DFT (r2SCAN) run on ordered In1.5Ga0.5O3 in R3 finished: formation energy = -1.87 eV per atom
DFT (r2SCAN) run on Pd2CuHg2 in Cmmm finished: formation energy = -0.12 eV per atom
HSE06+D3 run on MgAl2Si2As2 in R-3m finished: formation energy = -0.33 eV per atom
DFT (r2SCAN) run on Sm2BiSb in P63/mmc finished: formation energy = -1.26 eV per atom
r2SCAN+U run on CaFeSnSb2(PO4)6 in R3 finished: formation energy = -2.32 eV per atom
r2SCAN+rVV10 run on MgInF3 in Pm-3m finished: formation energy = -2.99 eV per atom
DFT (r2SCAN) run on PdW4S8 in P63mc finished: formation energy = -0.76 eV per atom
r2SCAN+rVV10 run on Mg4Pd5Sb4 in P-43m finished: formation energy = -0.63 eV per atom